Calculated properties

r2SCAN+rVV10 gives GdSc23Te12Se24 (space group Pmm2) (remark: the magnetic order is undecided) a net magnetic moment of 0.12 μB/atom.

r2SCAN+rVV10 predicts that Ru2PoTe3 (space group R-3) has a density of 9.70 g/cm³, an energy above competing phases of 16 meV/atom and a cohesive energy of 4.20 eV/atom.